{"compound": "free-standing Hf0.5Zr0.5O2 slab (parent phase: tetragonal P42/nmc, orientation: (101), cation layers: 5)", "system": "indexed with a = 3.6 Å, b = 3.6 Å, c = 5.2 Å, alternating Hf/Zr layers, coverage of 2 H2O per 45 Å² surface cell on each side", "method": "r2SCAN+rVV10", "remark": "not checked against measurements; it may have no barrier to the lower form; sensitive to the arrangement of H; only metastable", "average bond length of OH bonded to 3 cations on the surface with the lower vacuum level [angstrom]": 2.34, "average Bader charge of OH bonded to 3 cations on the surface with the lower vacuum level [e]": -0.69}